First-principles data

According to PBEsol, TaNiCo in No. 194 has a bulk modulus of 246 GPa.

According to LDA, Li2MgGeTe4 in No. 82 (biaxially strained by +2% in the (001) plane, cell otherwise fixed) has a calculated smallest direct gap of 1.206 eV.

According to RPA@r2SCAN, Nb3N in P-6m2 has a formation energy of -0.42 eV/atom.

According to rVV10, TiSe2Cl2 in No. 2 (remark: without LO-TO splitting) has a highest zone-center phonon frequency of 330 cm-1.

At the PBEsol level, Pd5Pt in No. 123 shows a lowest optical phonon at the zone centre (negative if imaginary) of 64.92 cm⁻¹.

At the CAM-B3LYP+SOC level, Cd3Hg2Se5 in R3m shows a calculated band gap of 2.74 eV.

At the MACE-MPA-0 (machine-learned potential) level, V3In in No. 223 (remark: doubtful: the cell is unstable against strain in DFT) shows a bulk modulus of 150 GPa.

According to HISS, D022 tantalum trialuminide has a calculated band gap of 0.00 eV. Measurements on it find a band gap of 0 eV (metallic, no gap).

According to PET-MAD-S 1.6 (machine-learned potential), NbAsS in No. 71 has a formation energy of -0.88 eV/atom.

At the PBEsol level, YTi2N3 in I4/mmm (remark: without LO-TO splitting) shows a highest zone-center phonon frequency of 606 cm-1.

According to PBEsol, K2AuH5 in No. 107 has a static dielectric constant of 6.4.

According to PBEsol, HfTa3Ga2N2 in P3m1 has a lowest optical phonon at the zone centre (negative if imaginary) of 60.92 cm⁻¹.

At the DD-PBE0 level, GeSn2SiO8 in No. 35 shows a calculated band gap of 3.97 eV.

According to LDA, InGa3PSb2As in Pmm2 has an energy of mixing from InGa3PAs3 and InGa3PSb3 in the Pmm2 structure of 30.88 meV/atom.

At the PBEsol level, KNa2H3 in No. 71 shows an elastic Debye temperature of 376.7 K.

At the PBEsol level, rubidium tellurate (Rb2TeO4) in No. 139 shows a mean electron effective mass of 0.67 m_e.